Simulation summary

Calculations on a surface N atom (bonded to 5 Ta, and to Hf of the adsorbate; 0.5 Å below the adsorbate-free surface's top heavy atom) beside intact adsorbed HfI4 on distorted, bare (100) slab of cubic TaN (adsorbed at an areal density of 0.65/nm²) with r2SCAN+rVV10 (remark: the thin slab distorts; the surface is metastable, as it has a lower form) yield a shortest N–Ta bond length of 2.19 Å, a maximum N–Ta bond length of 2.30 Å and a N–Hf bond length to the adsorbate of 2.08 Å.